First-principles data

Crystal, Space group, Theory, Remark, Total magnetic moment per atom [μB/atom]
Sm3BeAlO7, P6_3, r²SCAN, 4f moments left out, 0.00
Mo26Sb, R-3m, r²SCAN, -, 0.00